Calculated properties

β-Ga2O3 [No. 12], Ca–vacancy complex (Ca_Ga–v_O), charge +2, spin 1/2, on the Ga site with 4 O at a mean 1.84 Å and the O site with 3 Ga at a mean 1.91 Å, about C1 symmetry, nucleus: Ca with 5 O at 2.10 to 2.71 Å, part of the defect, 2.34 Å from the atom with the most spin; r2SCAN on HSE06 geometries (remark: the isotropic part lacks core polarization); ⁴³Ca Fermi contact coupling: 3.28 MHz; anisotropic ⁴³Ca hyperfine constant b (A∥ = a + 2b): -0.14 MHz